Task: estimate the r2SCAN meta-GGA result for CrPd5Pt2 (Pbam).
Answer: field gradient's asymmetry (Cr) 0.55, field gradient Vzz (Pt) -1.51 ×10²¹ V/m² and field gradient's asymmetry (Pt) 0.64

Q: What does r²SCAN+rVV10 give for K2MnS3 (Cmcm, no. 63)?
A: The field gradient's asymmetry (Mn) is 0.08.

Task: estimate the r2SCAN meta-GGA result for LaAu4Ge (Cmcm, no. 63).
Answer: field gradient's asymmetry (La) 0.50

Task: estimate the r2SCAN meta-GGA result for Li6OsO6 (R-3).
Answer: field gradient's asymmetry (Li) 0.33, field gradient Vzz (Os) -18.9 ×10²¹ V/m² and field gradient's asymmetry (Os) 0.12

Q: What does r2SCAN meta-GGA give for Ca2PdPtGe4 (Amm2, no. 38)?
A: The field gradient's asymmetry (Pd) is 0.34, the field gradient Vzz (Pt) is -12.0 ×10²¹ V/m² and the field gradient's asymmetry (Pt) is 0.34.

Task: estimate the r2SCAN meta-GGA result for Ca5Ag2Au2 (Cmce, no. 64).
Answer: field gradient's asymmetry (Ag) 0.10, field gradient Vzz (Au) -11.9 ×10²¹ V/m², field gradient's asymmetry (Au) 0.04, quadrupole coupling size (Au) 158 MHz and highest NQR line (Au) 78.9 MHz

Q: What does r2SCAN meta-GGA give for FeIr3 (Imm2, no. 44)?
A: The field gradient's asymmetry (Fe) is 0.32.

Q: What does r2SCAN meta-GGA give for Ca3La2Pt4 (P21/c, no. 14)?
A: The field gradient's asymmetry (La) is 0.37.

Q: What does r2SCAN meta-GGA give for CoIr3 (Imm2)?
A: The field gradient's asymmetry (Co) is 0.67.

Task: estimate the r2SCAN meta-GGA result for TaPd2Pt8 (C2/m, no. 12).
Answer: field gradient's asymmetry (Pd) 0.31

Task: estimate the r2SCAN meta-GGA result for Hf3Ni2Au3 (P-62m, no. 189).
Answer: field gradient's asymmetry (Hf) 0.61 and highest NQR line (Hf) 172 MHz

Q: What does r2SCAN meta-GGA give for RhPtZn6 (Pmm2)?
A: The field gradient's asymmetry (Rh) is 0.24, the field gradient Vzz (Pt) is 5.90 ×10²¹ V/m² and the field gradient's asymmetry (Pt) is 0.74.

Q: What does r2SCAN meta-GGA give for CrNi3Pt (C2/m, no. 12)?
A: The field gradient's asymmetry (Cr) is 0.18, the field gradient Vzz (Pt) is -5.70 ×10²¹ V/m² and the field gradient's asymmetry (Pt) is 0.95.

Task: estimate the r2SCAN meta-GGA result for Fe2Pd2Pt (Immm).
Answer: field gradient's asymmetry (Pd) 0.13

Q: What does r2SCAN meta-GGA give for Y7Pt5In6Ge3 (P-6, no. 174)?
A: The field gradient's asymmetry (Ge) is 0.24.

Task: estimate the r2SCAN meta-GGA result for SrPtGeSi (Cmcm).
Answer: field gradient's asymmetry (Ge) 0.36